Within r²SCAN, Al1 C1 Ta2 in No. 194 is found to have a bulk modulus (uniform strain with no internal relaxation) of 236 GPa.

Within harmonic transition-state theory on rev-vdW-DF2, the bond scission of adsorbed CH3NCH that gives CH3NC* and H* on copper (111) (remark: this method missed its lab check on barriers) is found to have a log10 of the forward rate constant in s⁻¹ (200 °C) of 5.3, a log10 of the forward rate constant in s⁻¹ (300 °C) of 6.8, a log10 of the forward rate constant in s⁻¹ (400 °C) of 7.9 and a log10 of the backward rate constant in s⁻¹ (300 °C, per site at unit coverages) of 5.3.

Within HSE06 on r2SCAN geometries, P63mc 4H-SiC with 2.78% Sn occupancy of the C sublattice (1.3×10²¹ cm⁻³) (ordered neutral h-site dopants, 4 Si neighbors, undoped-host lattice (r2SCAN), site sym. 3m, w/o SOC) (remark: not checked against measurements; another form is close in energy, and other methods may prefer it) is found to have a shift of the conduction band edge on doping (aligned at the host's cores) of -0.071 eV, a spectral weight kept by the conduction band edge of 93 % and a share of the conduction band edge on Sn of 5.2 %.

Within r2SCAN+rVV10//rev-vdW-DF2, the reaction SiH3I* → SiH2I* + H* on Ni-terminated δ-Ni2Si(100) (axes b < a < c) (remark: not checked against measurements; a pose with a barely broken bond is lower) is found to have a reaction energy (each species adsorbed separately) of -0.39 eV.

Within RPBE//rev-vdW-DF2, the reaction Ru(chd)* → Ru(cyclo[CH2CHCHCHCHCH])* + H* on Al-terminated RuAl(100) (chd: 1,3-cyclohexadiene) (remark: this method puts whole depositions too far uphill) is found to have a reaction energy (each species adsorbed separately) of 0.24 eV.

A vacant phosphorus site (Va(P)) in indium(III) phosphide (charge +1, atom: In with 3 P at 2.51 Å, 2.9 Å from the defect) was studied in PBEsol ΔSCF on r2SCAN geometries (remark: such values missed their lab check, which had only other elements; one k-point can split like atoms by about 0.3 eV), where its core-level In 3d binding-energy shift (relative to the perfect crystal) equals 0.62 eV.

An In atom (bonded to 6 O; 2.92 Å from the defect) at an O vacancy holding two H (charge 0; as two H on metals; the missing O was bonded to 2 In and 1 Ga; nearest metals Ga at 1.8 Å, In at 2.3 Å, Zn at 2.8 Å, In at 2.9 Å and Zn at 3.5 Å) in amorphous InGaZnO4 (cooled at 270 K/ps) was studied in LAK on r2SCAN geometries (remark: such values missed their lab check, which had only other elements; a learned potential made the glass; includes a lasting rearrangement of the glass), where its quadrupole coupling C_Q of ¹¹⁵In equals -149 MHz.

Within rev-vdW-DF2//r2SCAN+rVV10, the ligand transfer F* + SiHCl(CH3)2 → Cl* + SiHF(CH3)2, which hands Cl to a top Hf atom (originally bonded to 5 F and 3 O) on F-covered monoclinic HfO2(-111), 18.3 F atoms/nm² (surface area of 1.31 nm² per cell) (remark: r2SCAN+rVV10 missed its lab check on barriers; a lower path may exist; includes a rearrangement after desorption; the starting site has a lower form; the surface is metastable, as it has a lower form) is found to have an overall barrier (largest rise from any state to a later one, desorption included) of 1.60 eV.

SiH3Cl adsorbed on the fluorinated α-Al2O3(0001) surface with a bridging F density of 15.3 nm⁻² (not dissociated, surface concentration 0.73E14 cm-2) was studied in ωB97M-V//r2SCAN+rVV10 (remark: not checked against measurements), where its adsorption energy (negative if bound) equals -0.25 eV.

Within PBEsol, Al–Si co-doped polar o-phase ZrO2 (Pca2_1) with Al on 6.25% and Si on 3.12% of cation sites, compensated by vacancies on 1.56% of O sites (stress-free, Zr29Al2SiO63 SQS supercell, one configuration) (remark: the polar phase is strongly distorted) is found to have a mean static permittivity (at fixed strain) of 31.9, a static permittivity along the long axis a (at fixed strain) of 21.6, a static permittivity along b (at fixed strain) of 30.8 and a static permittivity along the polar axis c (at fixed strain) of 43.3.

perovskite-type CaHfO3 (pseudomorphic (001) layer, equibiaxial strain +3%, crystal symmetry P21/m) was studied in r2SCAN+rVV10 (remark: not checked against measurements), where its mean bond length of Ca equals 2.489 Å, its shortest bond of Ca equals 2.360 Å, its effective coordination number of Ca equals 6.4, its largest displacement of Ca from its ideal site equals 0.29 Å, its mean bond length of Hf equals 2.100 Å and its shortest bond of Hf equals 2.054 Å.

the gas-phase reaction ZnCl(NHMe) → ZnHCl + HN=CH2 was studied in transition-state theory on PBE0-D3(BJ) (remark: not checked against measurements), where its log10 of the high-pressure rate constant in s⁻¹ (200 °C) equals -7.7, its log10 of the high-pressure rate constant in s⁻¹ (300 °C) equals -4.1 and its log10 of the high-pressure rate constant in s⁻¹ (400 °C) equals -1.6.